PBEsol gives the (100) surface of Zr3TiN4 [I4/mmm] (6.7 Å film) a workfunction of 2.42 eV.

PET-OMAD-S (machine-learned potential) gives Se replacing Br in orthorhombic ZrIBr<sub>2</sub> [Cmcm] (1 in 16) (remark: doubtful: it includes the strain energy of another functional's geometry) a ΔE<sub>sub</sub> of 0.47 eV.

SOGGA gives IrPd3Zn4 [P4/mmm] a mean atomic volume of 13.5 Å^3/atom.

HSE06 gives tetragonal TaFe<sub>2</sub>Al [P4/mmm] a calculated occupied-unoccupied gap of 0.000 eV.

PBEsol predicts that orthorhombic Ti<sub>2</sub>MoC<sub>3</sub> [Pnma] has a calculated VBM–CBM gap of 0.00 eV.

r²SCAN gives monoclinic Hf<sub>2</sub>PtGe<sub>2</sub> [C2/m] a shortest interatomic distance of 2.455 Å.

HSE06 gives a (010)-oriented surface of orthorhombic ScHfGe<sub>4</sub> [Amm2] (5.7 Å film) (remark: doubtful: it includes the strain energy of another functional's geometry) a surface energy per unit area of 1.76 J m⁻².

r²SCAN gives orthorhombic Tl<sub>2</sub>HgSe<sub>2</sub> [Pbam] a unit-cell parameter a of 6.387 Å, a length of lattice vector b of 11.61 Å, a lattice parameter c of 4.233 Å, a calculated density of 8.119 g/cm3, an average distance from each atom to its closest neighbor of 2.737 Å and a shortest interatomic distance of 2.461 Å.

HSEsol gives a (100)-oriented surface of orthorhombic In<sub>5</sub>Al [Cmmm] (10.1 Å film) (remark: doubtful: it includes the strain energy of another functional's geometry) a surface energy per unit area of 0.42 J m⁻².

HSE06 predicts that tetragonal PdCoIn<sub>4</sub> [P4/mmm] has a second-order elastic constant C<sub>33</sub> of 136.6 GPa, a second-order elastic constant C<sub>44</sub> of 36.05 GPa, a Voigt-Reuss-Hill Poisson ratio ν<sub>VRH</sub> of 0.328, a polycrystalline longitudinal elastic wave velocity v<sub>l</sub> of 4.074 km/s, a transverse sound velocity v<sub>t</sub> of the polycrystalline aggregate of 2.063 km/s and a Debye temperature from elastic constants of 251.4 K.

PBEsol gives Sn replacing Ga in rhombohedral GaBSb<sub>2</sub> [R3m] (25% Sn) a near-Fermi-level density of states (DOS, window half-width ≈ 0.4 eV) of 0.265 states/eV per atom.

HSE06 gives hexagonal SrAgIn [P-62m] (remark: doubtful: it includes the strain energy of another functional's geometry) an enthalpy of formation of -0.38 eV per atom.

HSE06 predicts that rhombohedral Ag<sub>6</sub>BiAsO<sub>8</sub> [R3] has a calculated VBM–CBM gap of 0.00 eV.

HSE06 gives orthorhombic Co<sub>7</sub>Ni<sub>5</sub> [Pmm2] a near-Fermi-level density of states (DOS, window half-width ≈ 0.4 eV) of 0.339 states/eV per atom, a spin polarization ratio near the Fermi energy of -29.19 % and a maximum site-projected spin moment of 2.105 μB.

PBEsol predicts that a neutral Sr monovacancy (site 2 of 2) in trigonal Sr<sub>3</sub>ScTi<sub>2</sub>O<sub>9</sub> [P-3m1] (30-atom cell) has a near-Fermi-level density of states (DOS, window half-width ≈ 0.4 eV) of 0.601 states/eV per atom.

HISS gives tetragonal Ta<sub>4</sub>Pt [I4/m] a near-Fermi-level density of states (DOS, window half-width ≈ 0.4 eV) of 0.533 states/eV per atom.

SG4 predicts that Al6Te7Se [Pm] has a near-Fermi-level density of states (DOS, window half-width ≈ 0.4 eV) of 0.211 states/eV per atom.

HSE06 gives the (10-10) surface of Mg2Ir3Sb [P-3m1] (7.7 Å film) (remark: doubtful: it includes the strain energy of another functional's geometry) a surface energy per unit area of 1.80 J m⁻².

PBEsol predicts that In2PSb [Ima2] has a lowest zone-center optical phonon frequency (negative if imaginary) of 30.08 1/cm.

PBEsol gives a (100)-oriented surface of tetragonal AgGa<sub>2</sub>AsSe<sub>2</sub> [I-4m2] (10.0 Å film) a calculated VBM–CBM gap of 0.00 eV.

HSE06 gives Zr replacing Sc in trigonal Sc<sub>3</sub>RhGa<sub>3</sub>Si<sub>2</sub> [P31m] (1 in 9) (remark: doubtful: it includes the strain energy of another functional's geometry) a ΔE<sub>sub</sub> of 0.30 eV.

rev-vdW-DF2 predicts that Mo replacing Hf (next to 1 Hf, 12 Mn and 3 Nb) in trigonal Hf<sub>3</sub>NbMn<sub>8</sub> [P3m1] (1 in 9) (remark: doubtful) has a net spin magnetisation per cell of 3.536 μB.

HSE06 gives Te replacing Se in a sheet of MgPSe<sub>3</sub> (1 in 24) an ionisation energy of 6.46 eV.

rev-vdW-DF2 predicts that a neutral O interstitial in Ta2Se3Te [P-6m2] (36-atom cell, from the pure elements) (remark: doubtful: the cells may differ in a second way, such as a distortion that only some of them made, so their differences needn't come from the stated change) has an energy of formation of -2.63 eV.

PBEsol predicts that a neutral Ge monovacancy in scheelite-type UGeO<sub>4</sub> (24-atom cell, from the pure elements) has an energy of formation of -0.05 eV.

SevenNet-0 (machine-learned potential) predicts that a (001)-oriented surface of orthorhombic SrHN [Cmcm] (13.6 Å film) has a surface energy per unit area of 0.25 J m⁻².

PET-OMat-S (machine-learned potential) gives the (10-10) surface of MgFe2 [P63/mmc] (4.1 Å film) a surface energy per unit area of 1.44 J m⁻².

r²SCAN gives the (110) surface of Sr5Ca2 [C2/m] (10.6 Å film) an average distance from each atom to its closest neighbor of 4.045 Å, a slab thickness d between the centres of the outermost atoms of 9.509 Å and a shortest interatomic distance of 3.905 Å.

HSE06 predicts that a (110)-oriented surface of tetragonal Fe<sub>2</sub>CoPd<sub>3</sub> [P4/mmm] (11.2 Å film) has a near-Fermi-level density of states (DOS, window half-width ≈ 0.2 eV) of 0.328 states/eV per atom, a spin polarization ratio near the Fermi energy of -39.45 % and a maximum site-projected spin moment of 3.538 μB.

r²SCAN gives a (110)-oriented surface of monoclinic ordered TlBr<sub>0.8</sub>I<sub>0.2</sub> [C2/m] (8.9 Å film) a surface energy per unit area of 0.18 J m⁻².

PBEsol+DMFT predicts that As replacing Si in tetragonal Ir<sub>2</sub>Ni<sub>4</sub>GaSi [P-4m2] (1 in 4) has a highest long-lived on-site d-electron moment in the paramagnetic (PM) phase of 0.270 μB and a largest instantaneous d-shell magnetic moment of 1.038 μB.

SOGGA predicts that a (100)-oriented surface of tetragonal ThPt<sub>2</sub>B<sub>2</sub>C [I4/mmm] (5.7 Å film) has a workfunction of 4.31 eV.